Calculated properties

- a parallel bilayer of MoSe2 in AbA BcB stacking, under a vertical pressure of 8 GPa, sites lettered from the bottom, anions in capitals: HSE06 on r2SCAN+rVV10 geometries (remark: not checked against measurements) ΔE_VB at K (two highest valence bands) 151 meV, atom-averaged electrostatic potential of the upper layer minus that of the lower layer -121.6 mV
- rhombohedral-stacked MoS2 bilayer in the AbA BcB configuration, under +1% biaxial strain, stacking listed bottom to top, anions in uppercase: rev-vdW-DF2 with spin-orbit coupling (remark: not checked against measurements) ΔE_VB at K (two highest valence bands) 72 meV, atom-averaged electrostatic potential of the upper layer minus that of the lower layer -64.8 mV
- a parallel bilayer of WSe2 in AbA BcB stacking, under a vertical pressure of 0.5 GPa, sites lettered from the bottom, anions in capitals: HSE06 on r2SCAN+rVV10 geometries (remark: not checked against measurements) ΔE_VB at K (two highest valence bands) 59 meV, atom-averaged electrostatic potential of the upper layer minus that of the lower layer -50.2 mV